DFT results

formula & space group & theory & result \\
\hline
CoPb₂BaO₅ & I4/mcm & r2SCAN & formation energy -1.57 eV/atom \\
iron(II) phosphite & Cmc2₁ & r2SCAN+U & volume 11.5 Å³/atom \\
MoCs₂Br₆ & Fm-3m & r2SCAN+U & density 4.34 g/cm³; energy above competing phases 5 meV/atom \\
KNaAl2S4 & I-4 & r2SCAN+rVV10 & formation energy -1.43 eV/atom \\